Simulation summary

When the initial uptake of MoCl5 after the inhibitor thiophene (100 Pa; a full layer wherever it stays) on W(110) (bare) against a-Si₃N₄ terminated by NH₂ at 4.3 per nm² and NH at 4.3 per nm² (precursor at 10 Pa) is calculated with transition-state theory on rev-vdW-DF2//r2SCAN+rVV10 (no better than guessing on published processes) (remark: this method missed its lab check on sticking probabilities; first steps on ideal surfaces, not a film's selectivity; one patch of a glass that a learned potential made; the limits are for a further step that takes 1 s or no time; the slab has a lower form; this approach missed its lab check on selectivity; uptake on Si3N4 may be too high; uptake on W(110) is rough), the log10 uptake-rate ratio, W(110) over Si₃N₄, at 250 °C (lower bound) is -3.3, the log10 uptake-rate ratio, W(110) over Si₃N₄, at 400 °C (lower bound) is -6.0, the log10 uptake-rate ratio, W(110) over Si₃N₄, at 550 °C (lower bound) is -8.2, the upper estimate of log10 of the uptake rate on W(110) relative to Si₃N₄ at 250 °C is 0.0, the upper estimate of log10 of the uptake rate on W(110) relative to Si₃N₄ at 400 °C is 0.5 and the upper estimate of log10 of the uptake rate on W(110) relative to Si₃N₄ at 550 °C is 1.4.